Calculated properties

Compound; Case; Theory; Remark; Bader charge of C (ground state) [e]; Bader charge of C (with the core hole, counting its charge) [e]; Adsorbate's gain of Bader electrons with the core hole (which overstates the charge transfer)
OH-terminated α-cristobalite SiO₂(101) bearing 4.9 single Si–OH groups per square nanometer; "C atom (in C2H7O3Si; bonded to 3 H and O; one of 2 alike) of the adsorbed product of the step O-Si(nPr)(OMe)2* + H2O → O-Si(OH)(OMe)2* + C3H8 (earlier: Si(nPr)(OMe)3 binds at O-H and loses OMe as MeOH), at a coverage of 0.61/nm²"; r²SCAN on r²SCAN+rVV10 geometries; the product may have lower forms; 0.45; -0.56; 0.08